Calculated properties

| Compound | System | Method | Remark | Result |
|---|---|---|---|---|
| MoCl5 adsorbed on Si-terminated Mo3Si(110) precovered with 7.4 Cl per nm² | 1.35 nm² cell | rev-vdW-DF2 | the layer rearranges into a higher form than its reference, and a lower one may exist | net Bader charge on the adsorbate -0.52 e; work function change on adsorption 0.23 eV; highest harmonic wavenumber of the adsorbate 419 cm-1 |
| clean Ru(0001) | ordered monolayer of the phosphonic acid C18H39O3P (R-PO(OH)2 → RPO3H* + ½ H2, R = octadecyl), 3.17 molecules/nm², 1 per cell | BEEF-vdW on rev-vdW-DF2 geometries | not checked against measurements | reaction energy per molecule (from the uncoated surface and the gas, negative if favourable) -2.40 eV; work function of the uncoated surface 5.23 eV |